First-principles data

[HISS] O vacancy near the amorphous HfO2/amorphous InGa3Zn2O8 interface, depth in a-InGa3Zn2O8 = 1.4 Å, relative to interface 1 (remark: one site in one model; one charge is only metastable; the glass itself may hold the carrier; includes a wider rearrangement of the stack; a lower structure may be missing; the same calculation in HSE06 missed its lab check): transition level above valence band of amorphous InGa3Zn2O8 (+2/0) = 4.57 eV